Computed values

formula & space group & functional & remark & result \\
\hline
defect chalcopyrite CdGa$_2$Te$_4$ & - & an optimally tuned hybrid (PBE-based, with a spin-orbit correction) & - & theoretical excess of the least direct gap over the band gap, by the optimally tuned hybrid 0.00 eV \\
delafossite CuAlO$_2$ & R$\bar{3}$m & an optimally tuned hybrid (PBE-based, with a spin-orbit correction) & - & theoretical excess of the least direct gap over the band gap, by the optimally tuned hybrid 0.50 eV \\
calcite CaCO3 & R-3c & an optimally tuned hybrid (PBE-based) & - & theoretical excess of the least direct gap over the band gap, by the optimally tuned hybrid 0.26 eV; tuned share of exact exchange at short range 36.4 %; spread of the Wannier function that it's tuned on 1.61 Å² \\
BaNdAlO$_4$ & I4mm & an optimally tuned hybrid (PBE-based) & 4f levels left out & theoretical excess of the least direct gap over the band gap, by the optimally tuned hybrid 0.15 eV; tuned share of exact exchange at short range 24.6 %; spread of the Wannier function that it's tuned on 1.75 Å² \\
LaS$_2$ & Pnma & an optimally tuned hybrid (PBE-based, with a spin-orbit correction) & - & theoretical excess of the least direct gap over the band gap, by the optimally tuned hybrid 0.60 eV \\
AgC$_3$N$_4$H$_2$ & Pna2$_1$ & an optimally tuned hybrid (PBE-based, with a spin-orbit correction) & - & theoretical excess of the least direct gap over the band gap, by the optimally tuned hybrid 0.19 eV \\
zircon-type LuAsO$_4$ & - & an optimally tuned hybrid (PBE-based, with a spin-orbit correction) & - & theoretical excess of the least direct gap over the band gap, by the optimally tuned hybrid 0.00 eV \\
Mg2Ga2Se5 & P-3m1 & an optimally tuned hybrid (PBE-based, with a spin-orbit correction) & - & theoretical excess of the least direct gap over the band gap, by the optimally tuned hybrid 0.00 eV \\
In$_2$MoO$_6$ & P4$_2$/mnm & an optimally tuned hybrid (PBE-based, with a spin-orbit correction) & - & theoretical excess of the least direct gap over the band gap, by the optimally tuned hybrid 0.00 eV \\
wurtzite-derived Mg$_2$PN$_3$ & - & an optimally tuned hybrid (PBE-based) & - & theoretical excess of the least direct gap over the band gap, by the optimally tuned hybrid 0.73 eV; tuned share of exact exchange at short range 28.9 %; spread of the Wannier function that it's tuned on 1.32 Å² \\
RbPrO2 & R-3m & an optimally tuned hybrid (PBE-based) & 4f levels left out & theoretical excess of the least direct gap over the band gap, by the optimally tuned hybrid 0.03 eV; tuned share of exact exchange at short range 23.7 %; spread of the Wannier function that it's tuned on 1.52 Å² \\
sulvanite-type Cu$_3$VSe$_4$ & - & an optimally tuned hybrid (PBE-based, with a spin-orbit correction) & - & theoretical excess of the least direct gap over the band gap, by the optimally tuned hybrid 0.36 eV \\
ScAlO3 perovskite & Pnma & an optimally tuned hybrid (PBE-based) & - & theoretical excess of the least direct gap over the band gap, by the optimally tuned hybrid 0.17 eV; tuned share of exact exchange at short range 30.3 %; spread of the Wannier function that it's tuned on 0.99 Å² \\
wurtz-stannite Cu$_2$HgSiS$_4$ & - & an optimally tuned hybrid (PBE-based, with a spin-orbit correction) & - & theoretical excess of the least direct gap over the band gap, by the optimally tuned hybrid 0.00 eV \\
Ba$_2$ZrS$_4$ & I4/mmm & an optimally tuned hybrid (PBE-based, with a spin-orbit correction) & - & theoretical excess of the least direct gap over the band gap, by the optimally tuned hybrid 0.12 eV \\
olivine-type Mg$_2$SiS$_4$ & Pnma & an optimally tuned hybrid (PBE-based) & - & theoretical excess of the least direct gap over the band gap, by the optimally tuned hybrid 0.00 eV; tuned share of exact exchange at short range 35.4 %; spread of the Wannier function that it's tuned on 1.92 Å² \\